At the DFT (r2SCAN) level, Sc4CTe2S [No. 10] shows a reflectance at 450 nm of 33 %, a reflectance at 550 nm of 31 %, a reflectance at 633 nm of 31 % and a reflectance at 650 nm of 31 %.
According to DFT (r2SCAN), LaTiSn3 [No. 194] has an unsigned quadrupole coupling constant (QCC) of Ti of 21.8 MHz, a highest ν_NQR(Ti) of 4.68 MHz, an EFG tensor eigenvalue V_zz for Sn of 5.61 ×10²¹ V/m² and a quadrupole asymmetry parameter for tin of 0.91.
According to DFT (r2SCAN), CaSb2O4 [No. 135] has a per-atom electron population of the occupied Sb(5s) states of 1.5, a centroid of the occupied Sb 5s PDOS (E_VBM = 0) of -6.05 eV, a per-atom electron population of the occupied Sb(5p) states of 1.6, a centroid of the occupied Sb 5p PDOS (E_VBM = 0) of -3.22 eV, a per-atom electron population of the occupied O(2p) states of 5.1 and a centroid of the occupied O 2p PDOS (E_VBM = 0) of -2.65 eV.
According to DFT (r2SCAN), LaPtZn2 [No. 63] has a shear modulus μ of 23.5 GPa, a Young's modulus of 63.8 GPa, a negative ratio of transverse to axial strain of 0.36, a ρ of 9.61 g/cm³, an incompressibility K of 64.9 GPa and a universal elastic anisotropy (A_U) of 4.5.